{"formula": "double perovskite Ba2YSbO6", "sg": "Fm-3m", "xc": "HSE", "calculated least direct gap [eV]": 5.73}
{"formula": "antimony", "sg": "Pm3̄m", "experiment": "Sb (A7, R-3m): density 6.62 g/cm³; Sb (R-3m): cohesive energy 60.8 kcal/mol (heat of atomization)", "xc": "r²SCAN+rVV10", "density [g/cm³]": 6.99, "energy above competing phases [meV/atom]": 44, "cohesive energy [eV/atom]": 2.75, "states at Fermi level [per eV per atom]": 0.46}
{"formula": "(CH4O)2(Br2)", "sg": "P21/c", "xc": "r²SCAN+D4", "density [g/cm³]": 2.03, "energy above competing phases [meV/atom]": 209}
{"formula": "VNa₃O₂F₄", "sg": "Pc", "xc": "HSE", "calculated least direct gap [eV]": 4.76}